Calculated properties

compound; space group; case; method; remark; result
TiCl4 adsorbed on AlN(0001) with NH2 on 3/4 of the top Al atoms and NH3 on the remaining 1/4; -; coverage 1.00 per nm², intact; r2SCAN+rVV10; "not checked against measurements; the slab has an unscreened polarization field"; energy of adsorption, negative when adsorption is favorable -0.46 eV
hydroxyl-terminated α-Al2O3(0001) (15.3 μ-OH/nm²); -; "band of the bend of OH bonded to two Al (the highest in wavenumber of 3 such; one mode per cell) at the reacting site before the step O-H* + SiMe2(NMe2)2 → O-SiMe2(NMe2)* + HNMe2, 1.4 nm² cell"; DFT-PBEsol; "not checked against measurements; rough, from few k-points"; infrared intensity per cell, sum of the two in-plane polarizations 37 km/mol
the gas-phase dissociative electron attachment e⁻ + LaCl2(SH) → LaCl2 + SH⁻; -; -; ωB97M-V//ωB97X-D3(BJ); not checked against measurements; thermodynamic threshold (T = 0 K) 1.79 eV
elementary step RuO(OH)* → RuO* + OH* on the (100) surface of RuAl; -; -; non-spin-polarized r2SCAN+rVV10//rev-vdW-DF2; "the same calculation in rev-vdW-DF2 missed its lab check; these minima needn't be the lowest"; "activation barrier of the forward step, referenced to the local minimum just before the saddle point 0.209 eV; barrier of the reverse reaction from the nearest minimum on the product side of the transition state 0.341 eV"
binding of C3H2O4²⁻ to [Ag(H2O)5]⁺ in water to give [Ag(C3H2O4)(H2O)2]⁻ and 3 H2O; -; ligand, in any protonation state: malonate; DLPNO-CCSD(T)/CBS//B3LYP-D4 plus ωB97M-V/SMD solvation with no outer waters; "the same calculation in ωB97M-V/SMD missed its lab check; the method's mean absolute error on like measurements is 9.5 log units; a structure keeps a stray imaginary mode"; log₁₀ K_bind (25 °C) 8.5
a-SiBCN (8 at.% H, Si28B24N54C8H10 supercell); -; reaction B-N + HF → B-F + H-N of one molecule with one B-N bond, at one 1.43 Å bond picked as typical, with the attacked B bonded to 3 N, and the leaving N to 3 B at angles of 111° and 123° to the bond, before the molecule comes; r2SCAN+rVV10; the glass is a bond-switching model; "net atomic charge on the attacked B (Bader) 2.26 e; QTAIM charge of the leaving N atom -2.26 e"
polar orthorhombic (Pca21) HfO2 with B on 12.5% of the cation sites and compensating vacancies on 3.12% of the O sites; -; stress-free, one quasi-random Hf28B4O62 cell, single domain, axis 1 the long one and 3 along the polarization as counted from fluorite; DFT-r2SCAN; not checked against measurements; "piezoelectric coefficient d33 -1.2 pm/V; piezoelectric coefficient d31 -4.5 pm/V; piezoelectric coefficient d32 -0.8 pm/V; piezoelectric coefficient d15 -5.0 pm/V; piezoelectric coefficient d24 3.4 pm/V; piezoelectric strain coefficient d33,f of a laterally clamped film, along c -2.61 pm/V"
monoclinic ZrO2; P21/c; Ge on Zr's site next to interstitial O, charge +2, on the O site with 3 Zr at 2.05 to 2.16 Å, atom: O with 1 O at 1.49 Å and 3 Zr at 2.31 to 2.74 Å, part of the defect; DFT-r2SCAN; -; ground-state partial charge on oxygen from Bader analysis -0.69 e
wurtzite GaN with 16.7% Dy on the cation sublattice; -; stress-free, one quasi-random Ga40Dy8N48 cell, single domain; DFT-r2SCAN; the same calculation in r2SCAN+rVV10 missed its lab check; "piezoelectric coefficient d33 6.5 pm/V; piezoelectric coefficient d31 -3.0 pm/V; piezoelectric coefficient d15 -4.0 pm/V; piezoelectric strain coefficient d33,f of a laterally clamped film, along c 4.16 pm/V"
gaseous MoH2(NH2)Cp(CO)2; -; -; ωB97X-D3(BJ); a species has a lower, rearranged form; magnitude of the dipole moment 2.30 D
gaseous HO2⁺; -; triplet, cation of: hydroperoxyl radical; ωB97M-V//ωB97X-D3(BJ); the singlet is spin-contaminated, so the true gap may differ much; ΔE_elec(singlet − triplet) 0.27 eV
oxidation of the Si–Ge bond in the SiGe cluster model SiH(GeH3)(SiH3)-GeH3 by HO2⁻ in water; -; 3 further explicit waters, etchant at 1 mol/L, multistep oxidation; ωB97M-V/C-PCM//B3LYP-D4; "this method missed its lab check; the change with temperature is unreliable; ωB97M-V's barriers for Ge and SiGe are far above those from measured etch rates"; lg(k/s⁻¹) per bond from Eyring theory at 80 °C and c(etchant) = 1 mol/L 4.8
AlSb; F-43m; Ge on Sb's site, charge -1, no free-carrier scattering, 1e20 defects/cm³; PBEsol (partly with r2SCAN force constants) + T-matrix and Boltzmann transport; "the same calculation in r2SCAN missed its lab check on dopants that give free carriers; the defect's scattering is probably a little low"; "relative lowering of the 300 K lattice thermal conductivity 20 %; defect-induced thermal resistivity at room temperature 6.0 m K/kW"
low-density amorphous InGaZnO4 (5.24 g/cm³); -; O atom (bonded to 2 Ga and 1 Zn at 1.84 to 2.14 Å), defect-free, quenched sample 2; LAK on r2SCAN geometries; "such values missed their lab check; a learned potential made the glass"; ¹⁷O quadrupolar coupling constant C_Q -5.24 MHz
gaseous CFCl2Br; -; name: bromodichlorofluoromethane; ωB97M-V//ωB97X-D3(BJ); -; "Br 4p character of the orbital vacated on vertical ionization 75 %; Cl 3p character of the orbital vacated on vertical ionization 25 %; RMS radius of the orbital vacated by vertical ionization 1.8 Å"
O vacancy adjacent to the Si(001)/SiO2 interface in model 2; -; 2.5 Å into the amorphous SiO2 from interface 1, at a site bonded to 2 Si; HISS; "one site in one model; the same calculation in HSE06 missed its lab check"; disproportionation energy U_eff for 2 D^q → D^(q+1) + D^(q−1), q = +1 -1.58 eV
bare TiN(100); -; "reaction Ru(chd)(CO)3 → Ru(chd)(CO)2* + CO* (Ru(chd)(CO)3 = tricarbonyl(1,3-cyclohexadiene)ruthenium) at a full inhibitor layer of pyridine (bound by pyridine → C5H4N* + ½ H2; 4.5 per nm²), 1.78 nm² cell, gas at 10 Pa"; transition-state theory on optB88-vdW//r2SCAN+rVV10; "not checked against measurements; a higher saddle may lie on the way; from a constrained structure, not a true saddle; its electronic state is in doubt; with estimated vibrations"; "Arrhenius Ea of the reaction from the adsorbed state at 250 °C 2.08 eV; log10 of the first-order rate constant for reaction of the adsorbed species, in s⁻¹, at 250 °C -8.7; log10 of the forward turnover frequency in s⁻¹ at 250 °C, neglecting the reverse reaction -17.3"
non-crystalline In-Ga oxide of metal composition In:Ga = 1:5; -; Ga atom (bonded to 5 O at 1.91 to 1.98 Å), defect-free, quenched sample 2; LAK on r2SCAN geometries; "such values missed their lab check; a learned potential made the glass"; ⁷¹Ga quadrupole coupling constant (C_Q) 25.3 MHz
gaseous GeH2(OMe)⁺; -; singlet, cation of: dihydrido(methoxo)germanium; ωB97X-D3(BJ); -; "Hirshfeld atomic charge of Ge 0.84 e; Hirshfeld charge on each terminal H atom bonded to the central Ge 0.04 e; methoxo ligand charge (Hirshfeld) 0.06 e"
rhombohedral LaAlO3; R-3c; Va_Al–Va_O center, in its lowest form at each charge; DD-r2SCAN; "rough, as the host's stress is far from linear; not checked against measurements"; "relaxation volume at charge -1, Fermi level at the top of the valence band 3.6 Å^3; V_rel (q = -1, EF = CBM) 4.9 Å^3; linear strain dependence of the formation energy under in-plane biaxial tension on (001), defect charge -1, Fermi level pinned at the valence band edge -58 meV/%; rate of change of the formation energy with uniaxial-stress tensile strain along [100], q = -1, Fermi energy at the valence band edge, lowest value over orientations -43 meV/%; max. dE_f/dε over orientations (uniaxial stress ∥ [100], tensile ε > 0, q = -1, EF = E_VBM) 6 meV/%"
NbSi2(10-12) slab with one In atom substituted at the Nb site 0.7 Å below its Si-terminated surface; -; In relaxes off the site; BEEF-vdW on rescaled rev-vdW-DF2 geometries; the same calculation in rev-vdW-DF2 missed its lab check on pure metals; "In-on-Nb defect formation energy E_f (chemical potentials: gas-phase InH3 − 3/2 H2 for In, elemental solid for Nb) -0.62 eV; solute segregation energy (zero at the corresponding site 4.1 Å deep, negative where this site is more stable) -2.99 eV"
single calcium adatom on the calcium-terminated (110) face of CrB-structured CaSi; -; ideal cut, lowest-energy termination; RPBE; "not checked against measurements; this ideal face wouldn't be stable in equilibrium"; effective formation energy (stoichiometric bulk reference, 300 °C) 0.03 eV
amorphous InGaZnO_x (In/Ga/Zn molar ratio 1/1/2); -; "Ga atom (bonded to 4 O; 2.39 Å from the defect) at interstitial H (charge -1; as a hydroxyl; nearest metals Ga at 2.4 Å, In at 2.6 Å, Zn at 2.9 Å, Ga at 3.1 Å and Ga at 3.3 Å)"; HSE06 on r2SCAN geometries; "such values missed their lab check; a learned potential made the glass; metals trap two of the electrons, and in HSE06 such forms are almost never as stable as charge +1; includes a lasting rearrangement of the glass; the sign means little, as η is near 1"; ⁷¹Ga quadrupole coupling constant (C_Q) 20.1 MHz
gaseous Rh(EtCp)(CO)2; -; 10 Pa in 100 Pa of N2; unimolecular rate theory on ωB97M-V//PBE0-D3(BJ); "this method missed its lab check on main-group rates; a ground state's spin is unsure"; "log10 of the upper-bound overall first-order rate of one-step unimolecular decomposition in s⁻¹ at 100 °C -10.8; log10 of the upper-bound overall first-order rate of one-step unimolecular decomposition in s⁻¹ at 200 °C -4.7; log10 of the upper-bound overall first-order rate of one-step unimolecular decomposition in s⁻¹ at 300 °C -0.7; log10 of the upper-bound overall first-order rate of one-step unimolecular decomposition in s⁻¹ at 400 °C 2.1; conservative (lower-bound) decomposition temperature, total one-step unimolecular rate of 0.01 s⁻¹ 260 °C"
reaction Ti(N(CH3)2)4* → Ti(N(CH3)2)3* + N(CH3)2* on Si-terminated C54-TiSi2(111) precovered with 8.8 Si per nm²; -; 1.82 nm² cell; optB88-vdW//rev-vdW-DF2; "the same calculation in rev-vdW-DF2 missed its lab check on clean surfaces' barriers; the barrier may be far too high, as the path may not begin at the reactant's lowest pose; the search may have missed a lower arrangement of the layer; DFT didn't follow the whole path"; "intrinsic activation energy of the surface step, from the adsorbed reactant 0.77 eV; ETS relative to the gas-phase reactant -1.03 eV"
Σ29 (520)[001] symmetric tilt grain boundary in fcc Rh; -; -; DFT-r2SCAN; -; minimum Rh-Rh internuclear distance 2.33 Å
amorphous In-Ga-Zn oxide (In:Ga:Zn = 4:1:1); -; "In atom (bonded to 5 O; 3.87 Å from the defect) (the higher in coupling of 2 such) at an O vacancy (charge 0; the missing O was bonded to 1 In and 2 Ga; nearest metals Ga at 1.4 Å, In at 1.9 Å, Ga at 2.0 Å, In at 3.5 Å and In at 3.6 Å)"; HSE06 on r2SCAN geometries; "such values missed their lab check, which had only other elements; a learned potential made the glass; the sign means little, as η is near 1"; ¹¹⁵In quadrupolar coupling constant C_Q 409 MHz
fcc Cu(111) with 7.9 H atoms per nm², deposited at random and annealed; -; mean of 2 samples, 89 Å² surface cell; r2SCAN + Boltzmann transport; this method missed its lab check; "surface diffuseness 1 − p (0 = fully specular) 0.940; resistivity size-effect coefficient per surface, Δρ × t, thick-film limit 10.96 μΩ cm nm"
initially bare Ag(100), after adsorbing 9.0 Cl per nm²; -; removal of one surface atom as Ag(g), 1.33 nm² cell; r2SCAN+rVV10; "not checked against measurements; a rebuilt layer, which a real surface needn't reach; an upper bound"; lowest removal energy found among the sites, with any ligands supplied by the surface 3.17 eV
AbBcA BaCcB → AbBcA CbAaC sliding pathway of bilayer α-In2Se3 with its four-coordinate sides on the outside; -; under a vertical pressure of 1 GPa, sites lettered from the bottom, anions in capitals; rev-vdW-DF2; not checked against measurements; "monolayer C11^2D 66.2 N/m; monolayer C12^2D 25.6 N/m"
amorphous In-Ga-Zn oxide (In:Ga:Zn = 5:1:3); -; "O atom (bonded to 4 In; 3.50 Å from the defect) at an O vacancy (charge 0; the missing O was bonded to 4 In; nearest metals In at 1.8 Å, In at 2.2 Å, In at 2.3 Å, In at 2.5 Å and In at 3.7 Å)"; DFT-r2SCAN; "not checked against measurements; a learned potential made the glass; with the core hole its sign may differ"; "O 1s binding energy shift in the initial-state approximation, relative to the O mean in the pristine film -0.16 eV; initial-state oxygen 1s core-electron binding energy minus that of the same atom without the defect -0.20 eV"
(Be, Zr)-codoped w-AlN with Be on 8.33% and Zr on 8.33% of cation sites; -; stress-free, one quasi-random Al40Be4Zr4N48 cell, single domain; DFT (LDA); not checked against measurements; "elastic stiffness C11 355 GPa; elastic stiffness C12 145 GPa; elastic stiffness C13 126 GPa; elastic stiffness C33 296 GPa; elastic stiffness C44 104 GPa"